DFT results

With HSE06, we obtain for Sb3Te4 [P63/m] a density of states within about 0.4 eV of the Fermi level of 0.438 states/eV per atom. With LDA, we obtain for CaAu2Al [P63/mmc] (on the lattice of CaCu2Al) a calculated band gap of 0.0 eV. Calculations on Rh6NdGe4 [P-6m2] (at 16 GPa) with AM05 yield a volume of 14 Å³/atom. Calculations on PtNi7 [P-6m2] with PET-OMat-S (machine-learned potential) yield a shear modulus (Hill average) of 73.80 GPa, a Young's modulus (Hill average) of 197.6 GPa, an elastic constant C11 of 327.7 GPa, an elastic constant C12 of 154.7 GPa, an elastic constant C13 of 130.9 GPa and an elastic constant C33 of 348.5 GPa.